r2SCAN+rVV10 predicts that a slab model of the orthorhombic Pbcn HfO2 (100) surface (free-standing, 6 cation layers) (indexed on a 4.9 × 5.7 × 5.2 Å cell, with 1 H2O taken up on each face per 30 Å² cell) (remark: not checked against measurements) has a mean bond length of O bound to 2 cations (at the surface) of 1.99 Å, a mean Bader charge of O bound to 2 cations (at the surface) of -1.25 e, a mean bond length of O bound to 3 cations (at the surface) of 2.08 Å, a mean Bader charge of O bound to 3 cations (at the surface) of -1.32 e, a mean bond length of OH bound to 1 cation (at the surface) of 1.94 Å and a mean Bader charge of OH bound to 1 cation (at the surface) of -0.66 e. r2SCAN+rVV10 predicts that a freestanding (011)-oriented monoclinic ZrO2 (P21/c) thin film with a thickness of 12 cation layers (bare) (remark: not checked against measurements) has a mean bond length of O bound to 2 cations (at the surface) of 1.98 Å, a mean Bader charge of O bound to 2 cations (at the surface) of -1.21 e, a mean bond length of O bound to 3 cations (at the surface) of 2.14 Å and a mean Bader charge of O bound to 3 cations (at the surface) of -1.33 e.